Computed values

When CoAu2Ga2 [P3m1] is calculated with GGA-PBEsol, the calculated band gap is 0.00 eV.
We ran HSE on LaKSeTe [No. 160] and found that its single-crystal elastic constant C33 is 42.62 GPa, its single-crystal elastic constant C44 is 17.17 GPa, its Poisson's ratio from the Hill-averaged bulk and shear moduli is 0.247, its polycrystalline longitudinal sound velocity is 3.451 km/s, its transverse acoustic velocity vT in polycrystalline form is 2.000 km/s and its Debye temperature from elastic wave velocities is 200.6 K.
When Ti3TaC3 [No. 63] (biaxial ε∥ = -1.6%, (010) plane) is calculated with PET-MAD-S 1.6 (machine-learned potential), the strain energy is 8.289 meV/atom and the ⟨σ∥⟩ (tension positive) is -7.313 GPa.
We ran revTPSS on NbWGe2Si2 [No. 12] (+1.6% biaxial strain parallel to (001), zero out-of-plane strain) and found that its density of states within about 0.2 eV of the Fermi energy is 0.262 states/eV per atom.
When La4RhAg3 [Pmm2] is calculated with PBEsol+DMFT, the calculated band gap is 0.00 eV.
We ran GGA-PBEsol on K3TaSeTe3 [R3m] and found that its reciprocal of the direction-averaged inverse hole effective mass is 0.643 m_e.
We ran HSE on lithium azide (LiN3) [No. 166] (applied [0001]–[1-100] shear of +1.12%) and found that its calculated Eg (direct) is 5.443 eV.
We ran vdW-DF-cx on BiScOS2 [No. 129] and found that its frequency of the lowest Γ-point optical mode (negative values denote imaginary frequencies) is 23.75 cm^-1.